Task: estimate the r2SCAN with HSE06 band edges result for the Fe interstitial in monoclinic hafnium oxide (space group #14) (remark: a lower state may be missing; a charge may not be stable).
Answer: lowest stable charge -2 e

Q: What does r2SCAN+rVV10//rev-vdW-DF2 give for the reaction Al(CH3CH(CH2)CH3)(N(CH3)2)* → Al(N(CH3)2)* + CH3CH(CH2)CH3* on Al/Sc-terminated Al3Sc(111) (remark: this method puts whole depositions too far uphill)?
A: The reaction energy (each species adsorbed separately) is 0.56 eV.

Q: What does PBEsol on r2SCAN+rVV10 geometries give for anatase TiO<sub>2</sub>:Ge (1 Ge_Ti per 16 f.u.) (P-4m2, stress-free, parent anatase axes with a ≤ b) (remark: not checked against measurements)?
A: The mean Born effective charge of Ti along a is 6.43 e, the mean Born effective charge of Ti along b is 6.43 e, the mean Born effective charge of Ti along c is 5.66 e, the mean Born effective charge of Ge along a is 5.05 e, the mean Born effective charge of Ge along b is 5.05 e and the mean Born effective charge of Ge along c is 4.62 e.

Q: What does HSE06 (partly with r2SCAN force constants) + T-matrix and Boltzmann transport give for the F interstitial in wurtzite beryllium oxide (charge state -1, free-carrier scattering neglected, defect concentration 1 × 10²⁰ cm⁻³, directionally averaged) (remark: the same calculation in r2SCAN missed its lab check on dopants that give free carriers; the defect's scattering is probably a little low)?
A: The reduction of the lattice thermal conductivity at 300 K is 61 % and the added thermal resistivity at 300 K is 4.0 m K/kW.

Task: estimate the r2SCAN+rVV10//rev-vdW-DF2 result for atomic H adsorbed on Ru(0001) precovered with 5.9 CO per nm² (1.02 nm² cell) (remark: the same calculation in rev-vdW-DF2 missed its lab check on clean surfaces).
Answer: formation energy (against H2(g)) -0.67 eV and change in adsorption energy from the clean surface (positive if weaker) 0.06 eV

Q: What does r2SCAN+rVV10 give for zirconium-doped zinc blende AlN, 6.25% of cation sites, with vacancy compensation on 2.08% of cation sites (stress-free, Al<sub>44</sub>Zr<sub>3</sub>N<sub>48</sub> SQS supercell, one configuration) (remark: not checked against measurements)?
A: The energy relative to the wurtzite phase is 61.8 meV per formula unit.

Q: What does ωB97M-V/SMD//B3LYP-D4 give for the fifth transition state in the aqueous cleavage of the Si-N bond of Si(NH2)2F-NHSiH3 (a cluster model of silicon nitride) by HF with HCl (3 further explicit waters, etchant at 1 mol/L, its parts already together, associative path; at this point: Si-N breaks)?
A: The Si-N Wiberg bond order (bond to the leaving group) is 0.06, the intrinsic atomic orbital charge on the central Si is 1.94 e and the intrinsic atomic orbital charge on the leaving N is -1.03 e.

Task: estimate the PBE0-D3(BJ) result for the gas-phase reaction AlH3(N(CH3)3) → AlH3 + N(CH3)3 (remark: the same calculation in ωB97M-V missed its lab check).
Answer: reaction enthalpy at 298 K 136.3 kJ/mol and reaction entropy at 298 K and 1 bar 151 J/(mol K)